formula	symmetry	case	lab value	functional	calculated electronic band gap [eV]
CrB-type ScSi	Cmcm	+3% biaxial strain in the (100) plane	unstrained ScSi (Cmcm): band gap = 0 eV (metallic, no gap)	HSE12s	0.00
Co3Ti	R-3m	on the lattice of WCo3	-	PBEsol	0.00
Ni2C	P42/mnm	on the lattice of Ni2N	-	r2SCAN	0.00
θ-CuAl2	I4/mcm	+2.4% biaxial strain in the (100) plane	unstrained CuAl2 (CuAl2 type, I4/mcm): band gap = 0 eV (a metal, no gap)	AM05	0.00
Ga3In2As5	Imm2	+1% biaxial strain in the (001) plane	Ga0.6In0.4As (alloy, F-43m): band gap = 0.9 eV (polycrystal, direct, n-type, extrapolated to 0 K, optical absorption)	revPBE0	1.25
Cd3ZnS4	R-3m	at 12 GPa	-	GW (G0W0@r2SCAN)	1.07
zircon-type VGdO4	-	+1.5% uniaxial strain along [110]	-	HSE06	4.44
Ge6TeSe3S2	P1	-2% biaxial strain in the (001) plane	-	mBJ	0.21
Ag3Au2Y3	P-62m	+1% uniaxial strain along [11-20]	-	r2SCAN	0.00
CsKTi2O12I2	C2	+2.4% biaxial strain in the (001) plane, other dimensions held	-	PBEsol	1.75
SbPbF7	P-1	-	-	r2SCAN+rVV10	4.59
Bi2TiHf3As2	P3m1	-	-	HSE06	0.00
Co2Ta	Fd-3m	at 6 GPa	-	HISS	0.00
Al8Ga2P4Sb5As	C2	+2% biaxial strain in the (001) plane, other dimensions held	-	r2SCAN	1.01
C20H28Br2O4	P2_1/c	at 2 GPa	-	HSEsol	4.82
C13H10N4O5	C2	-	-	optB86b-vdW	1.80
SnO2	I-42d	-	SnO2 (P42/mnm): band gap = 3.6 eV (n-type)	DD-RSH-CAM	6.69
GaNa3I4	I4/mmm	+3% uniaxial strain along [110]	-	HSE06	2.75
C18H12N4	P-1	-	-	DD-r2SCANH	3.24
Au3MnTi4	P4/mmm	-	-	LDA	0.00
Sn2S3Te	P3m1	+3% uniaxial strain along [1-100], other dimensions held	-	LDA	0.00
brookite TiO2	Pbca	+1.5% uniaxial strain along [100]	unstrained TiO2 (brookite, Pbca): band gap = 3.0 eV	LDA	2.15
Sn4MoS10	P-3m1	-	-	rev-vdW-DF2	0.00
YI3	-	ultrathin sheet, on the lattice of NpI3	-	HSE06	2.90